BrFNa2 (#166), V_Na× center, relative to the pure elements, supercell of 52 atoms | DFT (PBE) (remark: doubtful: it includes the strain energy of another functional's geometry) | E_form 3.19 eV
NbS2Se2Ta, Se_S× center in a sheet, relative to the pure elements, supercell of 36 atoms | DFT (PBE) (remark: doubtful: it includes the strain energy of another functional's geometry) | E_form 0.37 eV
AsSbSe3 (Pnma), neutral Se interstitial, 40-atom cell, from the pure elements | r2SCAN+rVV10 (remark: doubtful: it includes the strain energy of another functional's geometry) | E_form 0.55 eV
Sn2GeSi3N8 (Imm2), neutral Si-on-Sn antisite, 28-atom cell, from the pure elements | DFT (PBE) | E_form -3.41 eV
Al4As3P (#38), V_As× center (site 2 of 2), relative to the pure elements, supercell of 32 atoms | PET-OMat-S (machine-learned potential) | E_form 3.63 eV
cubic La2O3 (#206), O_i× center, 40-atom supercell, La-rich conditions | DFT (r2SCAN) | E_form 6.43 eV
MoSTe (#164), V_Mo× center (next to 6 S), relative to the pure elements, supercell of 36 atoms | PBE+D3(BJ) | E_form 5.92 eV
Pd4Pt (#166), V_Pd× center (next to 9 Pd and 3 Pt), 35-atom supercell, Pd-rich conditions | PET-MAD-S 1.6 (machine-learned potential) | E_form 1.26 eV
Cd2MgS4Zn (#156), Cd_Zn× center, 32-atom supercell at +0.5% equibiaxial strain parallel to (0001), pure elements as reservoirs | SevenNet-0 (machine-learned potential) | E_form 0.29 eV
Cd3Mg2Te5 (#8), V_Te× center (site 2 of 5), relative to the pure elements, supercell of 30 atoms | DFT (PBE) | E_form 3.15 eV
CdCsGdTe3 (#63), V_Te× center (3-fold site), relative to the pure elements, supercell of 36 atoms | DFT (PBEsol) | E_form 2.17 eV
N4PSc5 (#166), V_Sc× center (site 3 of 3), relative to the pure elements, supercell of 30 atoms | PET-OMat-S (machine-learned potential) | E_form 6.04 eV
KCoMnAs2 (I-4m2), neutral Mn vacancy, 25-atom cell, from the pure elements | DFT (PBEsol) (remark: doubtful) | E_form 1.05 eV
AlAsGa4P4 (#8), V_Ga× center (site 3 of 4), relative to the pure elements, supercell of 30 atoms | r2SCAN+D3(BJ) (remark: doubtful: it includes the strain energy of another functional's geometry) | E_form 5.04 eV
Al2As3Ga (#9), V_Ga× center, relative to the pure elements, supercell of 36 atoms | LAK (remark: doubtful: it includes the strain energy of another functional's geometry) | E_form 4.47 eV
LiScSn (#216), Sc_Sn× center, relative to the pure elements, supercell of 24 atoms | TPSS (remark: doubtful: it includes the strain energy of another functional's geometry) | E_form 4.17 eV